Calculated properties

Q: What does PBEsol give for orthorhombic Y₃GaSe₆ (space group Cmc2₁)?
A: The calculated VBM–CBM gap is 1.36 eV.

Q: What does HISS give for hexagonal CaYPt₄Sn₂ (space group P6̄m2)?
A: The calculated VBM–CBM gap is 0.00 eV.

Q: What does HSE06 give for orthorhombic ScZr₄In (010) (space group Cmmm) (thickness t = 14.1 Å)?
A: The calculated VBM–CBM gap is 0.00 eV.

Task: estimate the optB88-vdW result for Sr2LaYO8 (space group Cm).
Answer: calculated VBM–CBM gap 0.00 eV

Q: What does mBEEF give for the (100) surface of Ba2InO4 (space group I4/mmm) (10.5 Å film)?
A: The calculated VBM–CBM gap is 0.00 eV.

Task: estimate the HSE12+SOC result for YSc3Pt4Ag4 (space group Cm).
Answer: calculated VBM–CBM gap 0.00 eV

Q: What does HSE06 give for trigonal FeCo₄ (space group P3̄m1)?
A: The calculated VBM–CBM gap is 0.00 eV.

Task: estimate the r²SCAN+SOC result for a film, in (001) orientation, of ScAs (around 14 angstroms thick, outermost scandium swapped out for lutetium).
Answer: calculated VBM–CBM gap 0.00 eV

Task: estimate the HSE06 result for tetragonal La₂Rh₂Pd (100) (space group P4/mbm) (thickness t = 3.7 Å).
Answer: calculated VBM–CBM gap 0.00 eV

Q: What does LDA give for the (110) surface of RuRhAl2 (space group Fm-3m) (4.2 Å film)?
A: The calculated VBM–CBM gap is 0.00 eV.

Q: What does r²SCAN+D3(BJ)-ATM give for rhombohedral K₄BeP₂ (space group R3̄m)?
A: The calculated VBM–CBM gap is 1.62 eV.

Q: What does HSE06 give for the (11-20) surface of LaMnSbO6 (space group P312) (7.7 Å film)?
A: The calculated VBM–CBM gap is 3.10 eV.